Computed values

Cu2PSe4 (space group I-42m, tetragonal), (101) slab, 4.8 Å slab
functional: HSE06
computed band gap: 0.00 eV

ordered AgTlS1.5Te0.5 (space group P1, triclinic)
functional: HSE06
computed band gap: 0.34 eV

AuAl (space group P4/nmm, tetragonal), (001) slab, 5.3 Å slab
functional: PBEsol
computed band gap: 0.00 eV
experiment: bulk AuAl (monoclinic B31, P21/m): band gap 0 eV (metallic, no gap)

Y3GaSe2 (space group Immm)
functional: HSEsol
computed band gap: 0.00 eV

ordered Mo0.5W0.5O2F2 (space group C2/m, monoclinic)
functional: rev-vdW-DF2
computed band gap: 2.60 eV

V3B2 (space group P4/mbm, tetragonal), (101) slab, 6.6 Å slab
functional: r2SCAN
computed band gap: 0.00 eV
experiment: bulk V3B2 (P4/mbm): band gap 0 eV (metallic, no gap)

AuCu4 (space group I4/mmm), (110) surface, 7.7 Å film
functional: HSE06
computed band gap: 0.00 eV

BaZn2Al (space group R3m), (11-20) surface, 8.7 Å film
functional: rMS-RPBEl
computed band gap: 0.00 eV

bismuth niobate (BiNbO4) (space group I41/a, tetragonal), (101) slab, 9.6 Å slab
functional: HSE06
computed band gap: 4.37 eV
experiment: bulk BiNbO4 (phase not stated): band gap 2.6 eV

Ba4SbTe2Br (space group I4/mmm, tetragonal), (100) slab, 3.4 Å slab
functional: HSE06
computed band gap: 1.41 eV

AuSn3Sb (space group P21/c, monoclinic), (100) slab, 9.6 Å slab
functional: HSE06
computed band gap: 0.00 eV

MgInSnBi, (110) thin film, roughly 7 angstroms thick, using the ordered phase's crystallographic axes, outermost indium atoms replaced by cadmium
functional: HSE06
computed band gap: 0.00 eV

BaCa2P2 (space group P-3m1, trigonal), (10-11) slab, 10.8 Å slab
functional: HSE06
computed band gap: 2.12 eV

PdZrSb2, (100) thin film, roughly 8 angstroms thick, using the ordered phase's crystallographic axes, outermost antimony atoms replaced by bismuth
functional: mBEEF
computed band gap: 0.00 eV

YPtSn (space group P-62m, hexagonal), (10-10) slab, 6.4 Å slab
functional: LDA
computed band gap: 0.00 eV

ZrSnS4 (space group P21/m, monoclinic), 2D slab, 2-layer
functional: HSE06+D3
computed band gap: 2.10 eV

Mn10FeOs (space group P1, triclinic)
functional: HSE06
computed band gap: 0.00 eV

KLa2MnO5 (space group Immm, orthorhombic)
functional: HISS
remark: doubtful
computed band gap: 1.93 eV

K4AgCl5 (space group I4, tetragonal), (100) slab, 14.3 Å slab
functional: PBEsol+D3
computed band gap: 3.14 eV

cadmium metagermanate (CdGeO3) (space group R-3c, rhombohedral)
functional: HSE06@PBE
computed band gap: 2.73 eV

BiInSb2Se6 (space group Cm, monoclinic), 2D slab, 2-layer
functional: r²SCAN+D4
computed band gap: 0.76 eV

V3Rh2Pt (space group P4/mmm), (110) surface, 5.7 Å film
functional: HSE06
computed band gap: 0.00 eV

ordered SrMg0.5Zn0.5Bi2 (space group I-4m2, tetragonal), (100) slab, 6.8 Å slab
functional: HSE06
computed band gap: 0.00 eV

Ta2CdBr6 (space group C2/m, monoclinic)
functional: rev-vdW-DF2
computed band gap: 0.00 eV